Calculated properties

Ga<sub>3</sub>In<sub>3</sub>N<sub>2</sub>P<sub>2</sub>As<sub>2</sub> in P1 was studied in r2SCAN+SOC (remark: doubtful: it includes the strain energy of another functional's geometry), where its energy of mixing from Ga3NPAs and In3NPAs in the Cm structure equals 63.21 meV/atom.